Computed values

Mn3Pd2Au3 [P-62m] / r2SCAN meta-GGA / shortest Mn–Pd distance 2.65 Å / shortest Pd–Au distance 2.83 Å
HfRhPtIn intermetallic [No. 119] / r2SCAN meta-GGA / shortest Hf–Pt distance 2.84 Å / shortest Hf–Rh distance 2.84 Å / shortest Rh–In distance 2.84 Å
Cu₂NiGe (copper nickel germanide) [No. 139] / r2SCAN meta-GGA / Cu–Cu nearest-neighbor distance 2.48 Å / shortest Ni–Ge distance 2.48 Å
MgCu₄Ge (magnesium copper germanide) [No. 216] / r2SCAN meta-GGA / Cu–Cu nearest-neighbor distance 2.42 Å / shortest Cu–Ge distance 2.85 Å / shortest Mg–Cu distance 2.85 Å
Cs3ScS3 [C2/m] / r²SCAN+rVV10 / shortest Sc–S distance 2.40 Å / shortest Cs–S distance 3.36 Å
KCeCu₂Cl₈ (potassium cerium copper chloride) [No. 2] / r²SCAN+U / shortest Cu–Cl distance 2.23 Å / shortest Ce–Cl distance 2.57 Å / shortest K–Cl distance 3.13 Å
EuIr2 [Fd-3m] / r2SCAN meta-GGA / Ir–Ir nearest-neighbor distance 2.69 Å / shortest Eu–Ir distance 3.16 Å
SSb₅Sr₈ [No. 82] / r²SCAN+rVV10 / shortest Sr–S distance 3.12 Å / shortest Sr–Sb distance 3.27 Å
AgBi₂O₆Sb [No. 146] / r2SCAN meta-GGA / shortest Sb–O distance 1.97 Å / shortest Ag–O distance 2.26 Å / shortest Bi–O distance 2.27 Å
BaSrAuAs (barium strontium gold arsenide) [No. 216] / r²SCAN+rVV10 / shortest Ba–As distance 3.36 Å / shortest Ba–Au distance 3.36 Å / shortest Sr–Au distance 3.36 Å
RbTl₃Cl₄ (rubidium thallium chloride) [No. 65] / r²SCAN+rVV10 / shortest Tl–Cl distance 3.19 Å / shortest Rb–Cl distance 3.21 Å
Rh₅Pt intermetallic [No. 65] / r2SCAN meta-GGA / Rh–Rh nearest-neighbor distance 2.66 Å / shortest Rh–Pt distance 2.70 Å
F₅ORb₃Ti [No. 107] / r2SCAN meta-GGA / shortest Ti–O distance 1.70 Å / shortest Ti–F distance 1.93 Å / shortest Rb–F distance 2.61 Å
Ca₅PdO₆ (calcium palladium oxide) [No. 12] / r2SCAN meta-GGA / shortest Ca–O distance 2.35 Å / shortest Pd–O distance 2.37 Å
F₈Sb₂Sn [No. 12] / r²SCAN+rVV10 / shortest Sb–F distance 2.01 Å / shortest Sn–F distance 2.29 Å
OP₄Y₅ [No. 79] / r2SCAN meta-GGA / shortest Y–O distance 2.21 Å / shortest Y–P distance 2.76 Å
SrPd₅Ga₂ intermetallic [No. 71] / r2SCAN meta-GGA / shortest Pd–Ga distance 2.41 Å / shortest Sr–Pd distance 3.30 Å
LaPdAuSn intermetallic [No. 187] / r2SCAN meta-GGA / shortest Pd–Sn distance 2.76 Å / shortest La–Pd distance 2.96 Å / shortest Au–Sn distance 2.98 Å / shortest La–Au distance 3.12 Å
C₂₀H₁₈N₄ [No. 2] / r²SCAN+rVV10 / shortest C–H distance 1.08 Å / shortest C–N distance 1.28 Å / C–C nearest-neighbor distance 1.38 Å
HfNbMo6 [Amm2] / r2SCAN meta-GGA / Mo–Mo nearest-neighbor distance 2.74 Å / shortest Nb–Mo distance 2.75 Å / shortest Hf–Mo distance 2.76 Å
Li₃Mg₂OsO₆ (lithium magnesium osmium oxide) [No. 12] / r2SCAN meta-GGA / shortest Os–O distance 1.98 Å / shortest Mg–O distance 2.07 Å / shortest Li–O distance 2.11 Å
CsNaZn₂Br₆ (cesium sodium zinc bromide) [No. 15] / r²SCAN+rVV10 / shortest Zn–Br distance 2.32 Å / shortest Na–Br distance 2.82 Å / shortest Cs–Br distance 3.69 Å
Mg₃In₂Se₆ (magnesium indium selenide) [No. 146] / r²SCAN+rVV10 / shortest Mg–Se distance 2.48 Å / shortest In–Se distance 2.60 Å
Sc₆MgSb₂ (scandium magnesium antimonide) [No. 189] / r2SCAN meta-GGA / shortest Sc–Mg distance 2.90 Å / shortest Sc–Sb distance 2.92 Å
ClSe₂Tl₅ [No. 130] / r²SCAN+rVV10 / shortest Tl–Se distance 3.02 Å / shortest Tl–Cl distance 3.17 Å
ScCrSi (scandium chromium silicide) [No. 62] / r2SCAN meta-GGA / shortest Cr–Si distance 2.55 Å / shortest Sc–Si distance 2.80 Å
MgNb₅Ru₆ intermetallic [No. 71] / r2SCAN meta-GGA / shortest Nb–Ru distance 2.65 Å / shortest Mg–Ru distance 2.69 Å
BBrO₃Zn₂ [No. 167] / r2SCAN meta-GGA / shortest B–O distance 1.37 Å / shortest Zn–O distance 1.94 Å / shortest Zn–Br distance 2.42 Å
LaNp₄O₁₂ (lanthanum neptunium oxide) [No. 2] / r²SCAN+U / shortest Np–O distance 1.89 Å / shortest La–O distance 2.50 Å
Rb₂Ni₃NpS₆ (rubidium nickel neptunium sulfide) [No. 69] / r2SCAN meta-GGA / shortest Ni–S distance 2.20 Å / shortest Np–S distance 2.71 Å / shortest Rb–S distance 3.32 Å
TaNbP₂ (tantalum niobium phosphide) [No. 44] / r2SCAN meta-GGA / shortest Nb–P distance 2.53 Å / shortest Ta–P distance 2.53 Å
LiO₁₂P₄Rh [No. 15] / r2SCAN meta-GGA / shortest P–O distance 1.45 Å / shortest Li–O distance 1.91 Å / shortest Rh–O distance 2.02 Å